Simulation summary

compound; space group; functional; E_form [eV/atom]
orthorhombic Mo2TeSe3; Cmce, #64; r²SCAN+D4; -0.6
orthorhombic Cs2AgNbS4; Fddd, #70; r²SCAN+rVV10; -1.2
hexagonal Nb3VTe8; P-6m2, #187; r²SCAN+rVV10; -0.5
tetragonal Rb2HgSnTe4; I-42m, #121; HSE06; -0.7